DFT results

Task: estimate the PBEsol result for NpCuPO in #129 (+0.8% [001] uniaxial strain).
Answer: near-Fermi-level density of states (DOS, window half-width ≈ 0.2 eV) 1.361 states/eV per atom, near-EF spin polarization 94.91 %, largest on-site spin moment 2.686 μB, strain energy Es 0.346 meV atom⁻¹ and uniaxial stress (tension positive) 1.129 GPa

Q: What does WC give for ZrTaMo4 in #65 (+1.2% shear deformation between [010] and [001])?
A: The near-Fermi-level density of states (DOS, window half-width ≈ 0.2 eV) is 0.538 states/eV per atom.

Q: What does LAK give for La2FeRhGe4 in Amm2 (remark: doubtful: the average over energy may be far from the value at the Fermi level itself, and can even change the other way)?
A: The near-Fermi-level density of states (DOS, window half-width ≈ 0.2 eV) is 0.383 states/eV per atom.

Task: estimate the r2SCAN result for La2BiAs in #123.
Answer: near-Fermi-level density of states (DOS, window half-width ≈ 0.2 eV) 0.055 states/eV per atom, GH 36.10 GPa, E_Hill 90.00 GPa, elastic modulus C11 104.4 GPa, elastic modulus C12 52.91 GPa and elastic modulus C13 19.64 GPa

Q: What does LAK give for VZnGa2 in #119 (+2.4% [001] uniaxial strain)?
A: The near-Fermi-level density of states (DOS, window half-width ≈ 0.2 eV) is 0.396 states/eV per atom and the ⟨vF⟩ is 4.545 10⁵ m/s.

Task: estimate the PBEsol result for Nb2AgCo3 in #166 (remark: doubtful: the average over energy may be far from the value at the Fermi level itself, and can even change the other way).
Answer: near-Fermi-level density of states (DOS, window half-width ≈ 0.2 eV) 1.550 states/eV per atom

Q: What does optB86b-vdW+U give for CrH3 in Pm-3m?
A: The near-Fermi-level density of states (DOS, window half-width ≈ 0.2 eV) is 0.108 states/eV per atom, the near-EF spin polarization is 12.68 % and the largest on-site spin moment is 3.232 μB.

Task: estimate the r2SCAN result for Ti5WMn4 in P4/mmm (at 16 GPa).
Answer: near-Fermi-level density of states (DOS, window half-width ≈ 0.2 eV) 0.984 states/eV per atom

Q: What does SOGGA give for FeRuPtAu5 in #25?
A: The near-Fermi-level density of states (DOS, window half-width ≈ 0.2 eV) is 0.719 states/eV per atom, the near-EF spin polarization is -1.28 % and the largest on-site spin moment is 3.002 μB.

Q: What does rev-vdW-DF2 give for Ta3NbRu4 in #139 (-0.8% [110] uniaxial strain)?
A: The near-Fermi-level density of states (DOS, window half-width ≈ 0.2 eV) is 0.816 states/eV per atom.

Q: What does rVV10 give for TaWCo3Al3 in #25?
A: The near-Fermi-level density of states (DOS, window half-width ≈ 0.2 eV) is 0.851 states/eV per atom, the near-EF spin polarization is -18.92 % and the largest on-site spin moment is 1.136 μB.

Task: estimate the r2SCAN result for Mo5Cr3 in #65.
Answer: near-Fermi-level density of states (DOS, window half-width ≈ 0.2 eV) 0.577 states/eV per atom

Q: What does LDA give for Au2InSn in #123?
A: The near-Fermi-level density of states (DOS, window half-width ≈ 0.2 eV) is 0.398 states/eV per atom.

Task: estimate the optPBE-vdW result for PtCo2PdNi4 in #115.
Answer: near-Fermi-level density of states (DOS, window half-width ≈ 0.2 eV) 1.257 states/eV per atom, near-EF spin polarization -66.44 % and largest on-site spin moment 1.770 μB

Task: estimate the PBEsol result for Ag2Se in #164.
Answer: near-Fermi-level density of states (DOS, window half-width ≈ 0.2 eV) 0.277 states/eV per atom, elastic modulus C11 122.6 GPa, elastic modulus C12 75.45 GPa, elastic modulus C13 62.65 GPa, elastic modulus C33 70.09 GPa and elastic modulus C44 11.12 GPa

Task: estimate the HSE06 result for LaIrAl6 in #123.
Answer: near-Fermi-level density of states (DOS, window half-width ≈ 0.2 eV) 0.261 states/eV per atom

Q: What does MS1 give for RbGeTe2 in #140 (keeping the RbSnTe2 lattice)?
A: The near-Fermi-level density of states (DOS, window half-width ≈ 0.2 eV) is 0.436 states/eV per atom.

Q: What does PBEsol give for MnNi5Fe2 in #139 (ε_biax = -2% in the (001) plane)?
A: The near-Fermi-level density of states (DOS, window half-width ≈ 0.2 eV) is 0.916 states/eV per atom, the near-EF spin polarization is -9.79 %, the largest on-site spin moment is 3.094 μB and the mean in-plane stress σ∥ (positive = tensile) is -5.811 GPa.

Task: estimate the WC result for hcp Li.
Answer: near-Fermi-level density of states (DOS, window half-width ≈ 0.2 eV) 0.489 states/eV per atom and ⟨vF⟩ 7.693 10⁵ m/s

Task: estimate the r2SCAN+D3(BJ) result for In2Sb2Se3Te3 in #10 (keeping the Bi2Sb2Se3Te3 lattice).
Answer: near-Fermi-level density of states (DOS, window half-width ≈ 0.2 eV) 0.298 states/eV per atom

Q: What does PBEsol give for Ca2LaInSi in #107 (ε_biax = -0.5% in the (001) plane)?
A: The near-Fermi-level density of states (DOS, window half-width ≈ 0.2 eV) is 1.009 states/eV per atom, the strain energy Es is 0.373 meV atom⁻¹ and the mean in-plane stress σ∥ (positive = tensile) is -0.395 GPa.

Q: What does r2SCAN+rVV10 give for Ti4AlC2Se in #187?
A: The near-Fermi-level density of states (DOS, window half-width ≈ 0.2 eV) is 0.249 states/eV per atom.

Task: estimate the HSE12s result for PbNiO3 in #221.
Answer: near-Fermi-level density of states (DOS, window half-width ≈ 0.2 eV) 0.455 states/eV per atom

Q: What does r2SCAN-L give for A15 Ta3Sn?
A: The near-Fermi-level density of states (DOS, window half-width ≈ 0.2 eV) is 1.153 states/eV per atom.